{"formula": "(100) ordered ZnS₀.₈Se₀.₂ surface", "sg": "Imm2", "case": "5.7-Å-thick slab", "xc": "LDA", "E_vac − E_VBM [eV]": 6.00}